First-principles data

[ωB97X-D3(BJ)] reaction of NbF₅ with CH₃SH to form Nb(CH₃S)F₄ and HF in the gas phase: distance between the newly bonded H and F atoms in the second product = 0.93 angstrom, H–F Mayer bond order in the second product (new bond) = 0.97
[DFT (r2SCAN)] YAl3N4 (space group Cm), Pd on Al's site, an ordered alloy, on the 2a site with 4 N neighbours at a mean 1.95 Å: palladium Bader net charge at a total defect charge of +3 = 0.45 e, palladium Bader net charge at a total defect charge of +2 = 0.35 e, palladium Bader net charge at a total defect charge of 0 = 0.61 e, palladium Bader net charge at a total defect charge of -2 = 0.10 e, palladium Bader net charge at a total defect charge of -3 = -0.36 e
[hybrid DFT (HSE06)] Zn on Al's site near the interface of amorphous Al2O3 on amorphous InGaZnO4, 1.3 Å into the amorphous Al2O3 from interface 2, at a site bonded to 4 O (remark: one site in one model; this method missed its lab check): A_iso(17O) of the atom with the highest spin population, q = 0 = -44.4 MHz
[HSE06-D3(BJ)//r2SCAN+rVV10 with a ωB97M-V cluster correction] Si(100)-(2×1), with one H on each dimer atom, reaction Si-H* + SiH2(NMe2)2 → Si-SiH2(NMe2)* + HNMe2 (ligand exchange on a hydrogen-ended surface), 1.18 nm² cell (remark: not checked against measurements; includes a rearrangement after desorption; the by-product is still bonded): gaseous product desorption energy = -0.22 eV
[HISS] Si on Hf's site near the interface of monoclinic HfO2(001) on amorphous SiO2, 0.4 Å into the monoclinic HfO2 from interface 2, at a site bonded to 7 O, Fermi level at the VBM of monoclinic HfO2, against Si and hcp Hf (remark: one site in one model; includes a wider rearrangement of the stack; a hybrid's energy for a metal is a doubtful reference; not checked against measurements): formation energy (q = +1) = 1.45 eV, formation energy (q = -1) = 9.09 eV
[hybrid DFT (HSE06)] monoclinic hafnium dioxide (space group P2₁/c), Te at the O position (Te(O)), +1 charge state, spin-1/2, at the O site with 3 Hf neighbors at an average distance of 2.08 Å, near-C1 symmetry (remark: this charge is never the stable one): total hafnium spin population = 0.12 electrons, total oxygen spin population = 0.41 electrons, total tellurium spin population = 0.47 electrons
[rev-vdW-DF2] α-cristobalite SiO2(101) with 4.9 single silanols per nm², band of the O-H stretch of hydrogen-bonded OH bonded to Si (the higher in wavenumber of 2 such; one mode per cell) at the reacting site after the step Ge-O-H* + Hf(NMe2)4 → Ge-O-Hf(NMe2)3* + HNMe2 (earlier: GeCl4 binds at O-H and loses Cl as HCl, then H2O replaces the grafted group's Cl with OH, releasing HCl (three times)), 1.6 nm² cell (remark: not checked against measurements; the product may have lower forms): per-cell infrared absorption intensity for light polarized normal to the surface = 210 km/mol
[hybrid DFT (HSE06)] tetragonal barium titanium oxide, Pd at the Ba position (Pd(Ba)) (remark: the perfect host is probably unstable at 0 K): ZPL position for electron capture by a center of charge +1 = 2.43 eV, relaxation energy E_rel (electron capture, initial charge +1) = 1.07 eV, average phonon energy for electron capture in charge state +1 = 66 meV, lower-bound Huang-Rhys factor for capture of an electron by the defect with charge +1 = 16.1, classical barrier height Eb for radiationless electron capture at defect charge +1 = 0.43 eV, Eem (radiative e⁻ capture, initial charge +1) = 1.36 eV
[HISS] β-gallia (space group C2/m), S–vacancy defect pair (S(O)–V(O)), on O bonded to 3 Ga at 1.91 Å on average and O bonded to 4 Ga at 2.01 Å on average, magnetization 0 μB per cell at charge +2 and 1 μB per cell at charge +1, not the lowest-energy form at charge +1 (remark: one charge is never the lowest (negative U); such values missed their lab check): vertical excitation energy from the defect level to the CBM, initial charge state +1 = 1.80 eV
[LDA on rescaled PBEsol geometries] titanium mononitride (space group Fm3̄m), (331) facet, bulk-terminated steps on Ti-terminated (111) terraces, second most stable edge termination in PBEsol at chemical potentials midway between the elemental limits, lowest-coordinated atom Ti (CN = 2), N deficit of 0.33 per step period versus bulk plus terraces (remark: not checked against measurements): work function φ = 3.92 eV [experiment: TiN (Fm-3m): work function 4.7 eV]
[r2SCAN+rVV10//rev-vdW-DF2] the reaction Ir(acac)(CO)2* → Ir(acac)(CO)* + CO* on Ir(211) precovered with 2.2 B per nm², 1.82 nm² cell, acac: acetylacetonate (remark: the same calculation in rev-vdW-DF2 missed its lab check on clean surfaces' barriers; it binds differently on the clean surface): transition-state energy relative to that on the clean surface, both referenced to the gas phase = 1.20 eV
[DFT (r2SCAN)] a-InGaZnO (In:Ga:Zn = 4:1:1), Ga atom (bonded to 4 O; 3.60 Å from the defect) at an O vacancy holding one H (charge +1; as H on metal; the missing O was bonded to 2 In, 1 Ga and 1 Zn; nearest metals Ga at 1.6 Å, Zn at 2.1 Å, In at 2.4 Å, In at 2.5 Å and Ga at 3.2 Å) (remark: such values missed their lab check; a learned potential made the glass; the sign means little, as η is near 1): ⁷¹Ga quadrupolar coupling constant C_Q = -9.0 MHz, asymmetry parameter η of the electric field gradient tensor = 0.91
[r2SCAN-D4/SMD//B3LYP-D4] aqueous cleavage of the Si-C bond of Si(OH)2F-CH2SiH3 (a cluster model of SiC or SiCO) by F⁻ with NH4⁺, associative reaction path, 1 M etchant as a preformed complex, 3 added explicit waters (remark: this method missed its lab check): activation free energy at 25 °C (largest rise from the reactants or any earlier minimum) = 139.2 kJ/mol, log₁₀(k_TST/s⁻¹) per bond (25 °C, [preassociated etchant] = 1 M) = -11.6
[hybrid DFT (HSE06)] oxygen-vacancy–hydrogen complex near the interface of o-Hf₀.₅Zr₀.₅O₂(100) grown on a-SiO₂, in o-Hf₀.₅Zr₀.₅O₂, 0.3 Å away from interface 2 (remark: one site in one model; the passivant doesn't stay bonded at the defect; its depth differs with its charge): net spin magnetic moment in charge state +3 = 0.00 Bohr magnetons, H–O bond length, the shortest bond of the H atom, in charge state +3 = 0.972 angstrom, intrinsic atomic orbital (IAO) partial charge of H in charge state +3 = 0.46 e
[r2SCAN+rVV10] Pca2_1 Hf₀.₅Zr₀.₅O₂ (111) slab in vacuum (6 cation layers), polar axis ∥ c, Hf–Zr alternating planes, 1×2 cell, 2(OH⁻ on +P face + H⁺ on −P face), 2 La on Hf and 1 V_O per 91 Å² cell, dopants at the −P surface, in its outermost cation layer (remark: not checked against measurements; includes a lasting rearrangement of the host): avg. effective CN of La = 6.0, average bond length around lanthanum = 2.427 angstrom, average net Bader charge per La atom = 2.19 e, nearest-neighbor La–La distance = 7.22 angstrom, nearest oxygen vacancy–lanthanum distance = 3.39 angstrom, bond-vector change averaged over bonds far from the dopants = 0.00 angstrom
[harmonic transition-state theory on rev-vdW-DF2] the reaction SiH2Cl2* → SiHCl2* + H* on Si-terminated CoSi2(111) precovered with 1.8 PF3 per nm², 1.12 nm² cell (remark: this method missed its lab check on clean surfaces' barriers): log10 kf(200 °C) in s⁻¹ = 6.2, log10 kf(300 °C) in s⁻¹ = 7.2, log10 kf(400 °C) in s⁻¹ = 7.9, 300 °C reverse rate constant per site at unit coverages, log10(k/s⁻¹) = 0.4, log10(reaction probability per collision from the gas) at 300 °C, site blocking by the layer ignored = -5.1